[r2SCAN] La2N2Se (C2/c, monoclinic): hole mass along the b-axis = 0.31 mₑ, effective hole mass 14° away from the [10−1] direction = 1.3 mₑ, effective hole mass 26° away from the [101] direction = 7.2 mₑ
[r2SCAN+rVV10] C4H20N4O6P2Zn (P21/c): valence-band hole effective mass at an angle of 14° to the reciprocal axis c* = 1.3 mₑ, hole mass 14° off the a-axis = 4.3 mₑ
[r2SCAN] Ag3NbO4 (Pmn21): hole eff. mass (a direction) = 1.3 mₑ, hole mass along the b-axis = 4.1 mₑ, c-axis hole effective mass = 12 mₑ
[r2SCAN] Na2Mg2WO6 (C2/m, monoclinic): effective hole mass 10° away from the [101] direction = 3.3 mₑ, hole mass along the b-axis = 5.1 mₑ, effective hole mass 5° away from the [10−1] direction = 8.0 mₑ
[r2SCAN] Pb4GdSb3O13 (R3m, rhombohedral): hole effective mass in the ab plane = 2.3 mₑ
[r2SCAN] HoCuS2 (Pnma): hole mass along the b-axis = 0.69 mₑ, c-axis hole effective mass = 1.4 mₑ, hole eff. mass (a direction) = 2.1 mₑ
[r2SCAN+U] Sr3Y2BiCu3FeO12 (Amm2, orthorhombic): hole eff. mass (a direction) = 0.45 mₑ, hole mass along the b-axis = 0.46 mₑ
[r2SCAN+rVV10] Y2TeSe2 (Immm): c-axis hole effective mass = 0.34 mₑ, hole eff. mass (a direction) = 0.62 mₑ, hole mass along the b-axis = 1.8 mₑ
[r2SCAN+rVV10] Pb2RuO5 (I4mm, tetragonal): hole effective mass in the ab plane = 3.2 mₑ, c-axis hole effective mass = 7.6 mₑ
[r2SCAN+rVV10] PuOCl (R-3m, rhombohedral): hole effective mass in the ab plane = 14 mₑ
[r2SCAN+rVV10] RbLiNpBr5 (C2/c, monoclinic): hole mass along the b-axis = 7.4 mₑ, hole eff. mass (a direction) = 14 mₑ
[r2SCAN] Ba3AgF7 (Cmcm): c-axis hole effective mass = 1.8 mₑ
[r2SCAN+U] Bi5V2O12 (C2, monoclinic): hole mass along the b-axis = 2.4 mₑ, hole effective mass at 7° from the c axis = 31 mₑ
[r2SCAN] LaZnPO (R-3m): hole effective mass in the ab plane = 0.43 mₑ, c-axis hole effective mass = 6.4 mₑ
[r2SCAN+rVV10] C13H15NO4Zn (P-1): c-axis hole effective mass = 2.1 mₑ, effective hole mass 18° away from the [1−10] direction = 20 mₑ
[r2SCAN] SrReO4F (C2/m, monoclinic): hole effective mass at 4° from the c axis = 34 mₑ
[r2SCAN+U] K2CoPt2O6 (C2/m, monoclinic): hole mass along the b-axis = 6.5 mₑ, hole effective mass at 8° from the normal to the bc plane = 7.6 mₑ, hole effective mass at 8° from the c axis = 21 mₑ
[r2SCAN+rVV10] C22H24La2O16 (P-1): hole eff. mass (a direction) = 3.2 mₑ
[r2SCAN] YZr4O9 (P1, triclinic): hole effective mass at 33° from the c axis = 2.9 mₑ, valence-band hole effective mass at an angle of 42° to the reciprocal axis c* = 4.1 mₑ, hole effective mass at 33° from the normal to the ac plane = 12 mₑ
[r2SCAN] NH4CsCl2 (I41/amd, tetragonal): hole effective mass in the ab plane = 1.4 mₑ, c-axis hole effective mass = 34 mₑ
[r2SCAN+rVV10] Rb2NbNiS4 (Fddd, orthorhombic): hole eff. mass (a direction) = 10 mₑ
[r2SCAN+rVV10] C12H36AgBiI12N4 (P-1, triclinic): effective hole mass 13° away from the [1−10] direction = 0.43 mₑ, effective hole mass 17° away from the [110] direction = 0.63 mₑ, hole effective mass perpendicular to the ab plane = 30 mₑ
[r2SCAN+rVV10] C20H24N2O6S2 (P-1): effective hole mass 16° away from the [01−1] direction = 3.3 mₑ, effective hole mass 8° away from the [011] direction = 8.1 mₑ, hole effective mass at 2° from the normal to the bc plane = 48 mₑ
[r2SCAN] CrAsTe (Pca21, orthorhombic): hole mass along the b-axis = 0.28 mₑ, hole eff. mass (a direction) = 0.35 mₑ, c-axis hole effective mass = 0.53 mₑ